Within DD-PBE0 on HSE06 geometries, Sb on Ga's site in wurtzite GaN (P63mc) (charge +1, spin 1/2, about C3v symmetry, nucleus: Ga with 4 N at 1.93 to 1.96 Å, 1.96 Å from the atom with the most spin, mean of 3 alike) (remark: the isotropic part lacks core polarization) is found to have an isotropic hf interaction constant a of ⁶⁹Ga of -12.0 MHz and an anisotropic part (A∥ − a_iso)/2 of the ⁶⁹Ga hyperfine interaction of 1.24 MHz.

Within r2SCAN on HSE06 geometries, a defect pair of a missing In atom and N at the O position in monoclinic IGZO (P2/m) (Ga and Zn ordered in rows, charge 0, spin 1, on the In site with 6 O at a mean 2.19 Å and the O site with 1 Ga and 3 In at a mean 2.15 Å, about C1 symmetry, nucleus: Ga with 5 O at 1.86 to 2.09 Å, 4.49 Å from the atom with the most spin) (remark: the isotropic part lacks core polarization; in a test radical the isotropic part was over 25% off the all-electron value) is found to have an isotropic hf interaction constant a of ⁶⁹Ga of -2.38 MHz and an anisotropic part (A∥ − a_iso)/2 of the ⁶⁹Ga hyperfine interaction of 0.17 MHz.